Experiment gives O3W (P21/c) an electron affinity of 6.4 eV. Calculations on a (100)-oriented surface of alpha-O3W (space group P4/ncc, #130) (film thickness 10.5 Å) with r²SCAN+rVV10 yield an electron affinity of 7.11 eV. With DFT (PBEsol), we obtain for a (10-10)-oriented surface of wurtzite AlP (space group P63mc, #186) (film thickness 6.7 Å) an electron affinity of 4.03 eV. Calculations on an ultrathin sheet of Ga4SSeTe2 with DFT (PBE) (remark: doubtful) yield an electron affinity of 4.18 eV. With r²SCAN+D3(BJ), we obtain for an ultrathin sheet of Bi2S3Sb2Te3 (space group Cm, #8) (1 layer thick) (remark: doubtful) an electron affinity of 4.98 eV. Calculations on an ultrathin sheet of 1T-HfSe2 (1 layer thick) with DFT-LDA yield an electron affinity of 5.24 eV. As measured, the (110) surface of GaAs (F-43m) has an electron affinity of 4.07 eV (single crystal, (110) face, photoelectric threshold minus gap). Calculations on the (110) surface of zinc-blende GaAs (space group F-43m) (16.0 Å film) with DFT (PBEsol) yield an electron affinity of 4.09 eV. With DFT (PBE), we obtain for a (110)-oriented surface of GeSe2 (space group I-42d, #122) (film thickness 15.0 Å) an electron affinity of 4.72 eV. With DFT (PBE), we obtain for a (110)-oriented surface of Br2Cs2I4Sn (space group Imm2, #44) (film thickness 6.9 Å) an electron affinity of 4.89 eV. Calculations on a sheet of B2O3 (space group R-3c) (4 layers) with SCAN yield an electron affinity of 2.10 eV. Calculations on a (010)-oriented surface of CoF4Ni (space group Cmmm, #65) (film thickness 10.0 Å) with DFT (PBE) yield an electron affinity of 5.93 eV. With DFT (PBE), we obtain for a (11-20)-oriented surface of Mg3SSe2 (space group P3m1, #156) (film thickness 4.2 Å) an electron affinity of 3.26 eV. Calculations on a (100)-oriented surface of ordered AgBr0.5I0.5 (space group C2/m, #12) (film thickness 19.2 Å) with revPBE (remark: doubtful: the cells may differ in a second way, such as a distortion that only some of them made, so their differences needn't come from the stated change) yield an electron affinity of 3.79 eV. Calculations on a (10-10)-oriented surface of 2H-CSi (space group P63mc, #186) (H-terminated 10.7 Å slab) with PBE+D3 yield an electron affinity of 2.08 eV. Calculations on a (001) film of SrS (about 12 Å thick) with PBE0@PBE yield an electron affinity of 1.32 eV. With DFT (PBE), we obtain for the (100) surface of Sr2ZrSnO6 (space group I4/m) (8.7 Å film) an electron affinity of 3.36 eV. Calculations on an ultrathin sheet of GaInSSe (space group R3m, #160) (3 layers thick) with DFT-LDA (remark: doubtful) yield an electron affinity of 5.61 eV. With vdW-DF-cx, we obtain for a (010)-oriented surface of AlGaP3Tl (space group Imm2, #44) (film thickness 8.0 Å) an electron affinity of 4.17 eV. Calculations on the (100) surface of In3NAs2 (space group Imm2) (4.0 Å film) with DFT (PBE) yield an electron affinity of 3.65 eV. With HSE06@PBE, we obtain for a (010)-oriented surface of ordered In0.75Ga0.25P (space group Cm, #8) (film thickness 10.2 Å) an electron affinity of 3.66 eV. With DFT (PBE), we obtain for an ultrathin sheet of Hf2S6Zr an electron affinity of 5.19 eV. With HSE06 hybrid DFT, we obtain for a (100)-oriented surface of PbSe2Sn (space group P4/nmm, #129) (film thickness 4.3 Å) an electron affinity of 3.26 eV. Calculations on a (11-20)-oriented surface of ordered Cd0.5Zn0.5S (space group R3m, #160) (film thickness 4.0 Å) with DFT (PBE) yield an electron affinity of 3.72 eV. With HSE06 hybrid DFT, we obtain for the (11-20) surface of InSc2N3 (space group P3m1) (6.9 Å film) an electron affinity of 2.39 eV. With DFT (PBE), we obtain for a (11-20)-oriented surface of PbSSeSn (space group R3m, #160) (film thickness 6.4 Å) an electron affinity of 3.91 eV. Calculations on the (100) surface of CdHgS2 (space group Pmn21) (4.2 Å film) with DFT (PBE) yield an electron affinity of 4.09 eV. Calculations on an ultrathin sheet of ordered GaTe0.75S0.25 with HSE06@PBE (remark: doubtful) yield an electron affinity of 4.16 eV. Experimentally, BN (cubic, F-43m) has an electron affinity of -0.3 eV. Calculations on a (11-20)-oriented surface of w-BN (film thickness 7.6 Å) with r2SCAN meta-GGA yield an electron affinity of 2.32 eV. With HSE06 hybrid DFT, we obtain for a (110)-oriented surface of cubic BP (film thickness 16.0 Å) an electron affinity of 4.80 eV. Experimentally, N4Si3 (amorphous) has an electron affinity of 2.1 eV. Calculations on a (0001)-oriented surface of β-N4Si3 (space group P63/m, #176) (film thickness 7.3 Å) with HSE06 hybrid DFT yield an electron affinity of 3.50 eV. Calculations on a (001)-oriented surface of perovskite BaS3Zr (film thickness 3.5 Å) with HSE06@PBE yield an electron affinity of 3.40 eV. With DFT (PBEsol), we obtain for a (110)-oriented surface of ordered Sn0.25Si0.75 (space group C2/m, #12) (H-terminated 7.7 Å slab) an electron affinity of 3.44 eV. Calculations on a (110)-oriented surface of S4SnTi (space group Imma, #74) (film thickness 5.0 Å) with DFT (PBEsol) yield an electron affinity of 5.29 eV.